{"formula": "Au2SnSb", "sg": "R-3m, rhombohedral", "case": "+1.5% (11-20) biaxial strain", "xc": "DFT (r2SCAN)", "lowest optical phonon at the zone centre (negative if imaginary) [cm⁻¹]": 69.49}
{"formula": "BaCaIrAgN", "sg": "Imma, orthorhombic", "case": "-0.5% (001) biaxial strain", "xc": "hybrid DFT (HSE06)", "lowest optical phonon at the zone centre (negative if imaginary) [cm⁻¹]": 15.75}
{"formula": "Cd4HgS3Te2", "sg": "R3m, rhombohedral", "case": "+4.5% shear, axes [11-20] and [1-100]", "xc": "DFT-PBEsol", "lowest optical phonon at the zone centre (negative if imaginary) [cm⁻¹]": 19.87}
{"formula": "ZnCdSi2As4", "sg": "I-4, tetragonal", "xc": "PET-MAD-S 1.6+D3(BJ) (machine-learned potential)", "lowest optical phonon at the zone centre (negative if imaginary) [cm⁻¹]": 62.97, "mean lattice thermal conductivity at 300 K [W/(m K)]": 11.91, "lattice thermal conductivity across the c axis at 300 K [W/(m K)]": 12.82, "lattice thermal conductivity along the c axis at 300 K [W/(m K)]": 10.10, "mean lattice thermal conductivity at 300 K with a single isotope of each element [W/(m K)]": 12.29}
{"formula": "PbSi3C6", "sg": "Cm, monoclinic", "case": "P = 10 GPa", "xc": "PET-OMat-S (machine-learned potential)", "lowest optical phonon at the zone centre (negative if imaginary) [cm⁻¹]": 96.52}
{"formula": "TiMoRu", "sg": "P4/nmm, tetragonal", "xc": "SevenNet-l3i5 (machine-learned potential)", "lowest optical phonon at the zone centre (negative if imaginary) [cm⁻¹]": 89.43}
{"formula": "6H-carborundum", "case": "+3% (11-20) biaxial strain", "xc": "r2SCAN+D3(BJ)", "lowest optical phonon at the zone centre (negative if imaginary) [cm⁻¹]": 143.2, "mean electronic relative permittivity": 6.749, "long-wavelength refractive index (mean over directions)": 2.598, "experiment": "unstrained SiC (6H, P63mc): electronic permittivity = 6.52, refractive index = 2.6 (visible range)"}
{"formula": "caesium hexafluorohafnate", "sg": "P-3m1, trigonal", "xc": "r2SCAN+D3(BJ)-ATM", "lowest optical phonon at the zone centre (negative if imaginary) [cm⁻¹]": 59.52, "mean electronic relative permittivity": 2.254, "long-wavelength refractive index (mean over directions)": 1.501, "birefringence (extraordinary less ordinary index)": -0.024}
{"formula": "BaTiMnP2O", "sg": "Pmmm, orthorhombic", "case": "at the lattice parameters of BaTiMnAs2O", "xc": "DFT-PBEsol", "lowest optical phonon at the zone centre (negative if imaginary) [cm⁻¹]": -69.84}
{"formula": "MgHfN2", "sg": "I41/amd", "xc": "PET-OMAD-S (machine-learned potential)", "lowest optical phonon at the zone centre (negative if imaginary) [cm⁻¹]": 131.8}
{"formula": "BeHgZnS3", "sg": "Imm2, orthorhombic", "case": "-1.5% (100) biaxial strain", "xc": "DFT (r2SCAN)", "lowest optical phonon at the zone centre (negative if imaginary) [cm⁻¹]": 32.60, "mean electronic relative permittivity": 6.243, "long-wavelength refractive index (mean over directions)": 2.498}
{"formula": "tetragonal tungstia", "sg": "P4/nmm, tetragonal", "case": "+1.5% shear, axes [001] and [110]", "xc": "DFT-PBEsol", "lowest optical phonon at the zone centre (negative if imaginary) [cm⁻¹]": -169.2}
{"formula": "iron palladium", "sg": "I41/amd, tetragonal", "xc": "MEAM (force field)", "lowest optical phonon at the zone centre (negative if imaginary) [cm⁻¹]": 136.4}
{"formula": "LaYBi2", "sg": "R-3m, rhombohedral", "case": "-1% (10-10) biaxial strain", "xc": "DFT-PBEsol", "lowest optical phonon at the zone centre (negative if imaginary) [cm⁻¹]": 86.33}
{"formula": "CsLiMnTe2", "sg": "I-4m2, tetragonal", "case": "(001) biaxial strain, ε_∥ = +1.6%, ε_⊥ = 0", "xc": "DFT (r2SCAN)", "remark": "not the ground state", "lowest optical phonon at the zone centre (negative if imaginary) [cm⁻¹]": 45.02}
{"formula": "NiSi2", "sg": "Fm-3m", "xc": "PET-OMat-S (machine-learned potential)", "lowest optical phonon at the zone centre (negative if imaginary) [cm⁻¹]": 292.4}
{"formula": "Mo4S2Se5Te", "sg": "P3m1, trigonal", "xc": "GFN1-xTB (tight binding)", "remark": "doubtful: it relaxed to a cell whose proportions differ from the given one's by over 8%", "lowest optical phonon at the zone centre (negative if imaginary) [cm⁻¹]": 15.26}
{"formula": "Bi4Sb2Se3", "sg": "P-3m1, trigonal", "case": "at the lattice parameters of Bi4As2Se3", "xc": "r2SCAN+D3(BJ)", "lowest optical phonon at the zone centre (negative if imaginary) [cm⁻¹]": 24.99}
{"formula": "Ga7P3As3Sb", "sg": "R3m, rhombohedral", "xc": "DFT (r2SCAN)", "lowest optical phonon at the zone centre (negative if imaginary) [cm⁻¹]": 35.92}
{"formula": "LiScNiSi", "sg": "F-43m", "case": "+2.4% biaxial strain in the (001) plane", "xc": "rev-vdW-DF2", "lowest optical phonon at the zone centre (negative if imaginary) [cm⁻¹]": 192.7}
{"formula": "KGaSi", "sg": "P-6m2, hexagonal", "xc": "GAM", "lowest optical phonon at the zone centre (negative if imaginary) [cm⁻¹]": 91.38}
{"formula": "Cd4BeSeTe4", "sg": "I-4m2", "xc": "SOGGA", "lowest optical phonon at the zone centre (negative if imaginary) [cm⁻¹]": 27.48}
{"formula": "In2SeS", "sg": "P2/m, monoclinic", "xc": "PET-OMAD-S (machine-learned potential)", "remark": "doubtful: it relaxed to a cell whose proportions differ from the given one's by over 8%", "lowest optical phonon at the zone centre (negative if imaginary) [cm⁻¹]": 34.78}
{"formula": "In6AsPS4", "sg": "C2/m, monoclinic", "xc": "DFT (r2SCAN)", "lowest optical phonon at the zone centre (negative if imaginary) [cm⁻¹]": 59.06}